First-principles data

non-crystalline Ga-Zn oxide of metal composition Ga:Zn = 2:1, Zn atom (bonded to 4 O; 2.19 Å from the defect) at an O vacancy holding one H (charge +1; as H on metal; the missing O was bonded to 2 Ga and 1 Zn; nearest metals Ga at 1.8 Å, Zn at 2.2 Å, Ga at 2.8 Å, Ga at 3.1 Å and Ga at 3.3 Å) / r2SCAN (remark: such values missed their lab check; a learned potential made the glass) / zinc-67 quadrupolar coupling C_Q: -27.2 MHz / quadrupole asymmetry parameter η: 0.32
alpha-quartz SiO2, P_Si, spin state with total moment 1 μB for defect charge 0 and 0 μB for defect charge -1, metastable form of the defect at charge -1 / r2SCAN (remark: one charge is never the lowest (negative U); such values missed their lab check) / emission FWHM at 0 K for hole capture in charge state -1: 0.74 eV
MoO2Br2(ad) → MoO2Br(ad) + Br(ad) on β-Mo2N(001) (Mo/N-terminated) / harmonic transition-state theory on r²SCAN+rVV10//rev-vdW-DF2 (remark: the same calculation in rev-vdW-DF2 missed its lab check on barriers; it probably has a faster way to split) / 200 °C forward rate constant, log10(k/s⁻¹): 10.8 / 300 °C forward rate constant, log10(k/s⁻¹): 11.1 / 400 °C forward rate constant, log10(k/s⁻¹): 11.4 / log10(k_rev/s⁻¹) at 300 °C, per site at unit coverages: 11.7 / reactive sticking coefficient at 300 °C (log10): 0.0
a-InGaZnO (In:Ga:Zn = 4:2:3), O atom (bonded to 2 In, 1 Ga and 1 Zn at 1.93 to 2.17 Å), quenched, defect-free, sample ID 6 / r2SCAN (remark: such values missed their lab check; a learned potential made the glass; the sign means little, as η is near 1) / oxygen-17 quadrupolar coupling C_Q: 2.35 MHz / quadrupole asymmetry parameter η: 0.90